Computed values

## diffusion of the pair of substitutional As and a vacancy on Si sites along the (011) twin boundary in MnP-type NiSi
DFT-r2SCAN results
remark: not checked against measurements
energy change on moving the defect from bulk NiSi to the boundary (negative if energetically favourable): -0.25 eV